{"formula": "Zr2CBr2 MXene", "xc": "r2SCAN+D4", "shear modulus [GPa]": 28, "elastic modulus [GPa]": 71}
{"formula": "SrGe2O5", "sg": "Pnma", "xc": "r²SCAN", "shear modulus [GPa]": 25, "elastic modulus [GPa]": 63}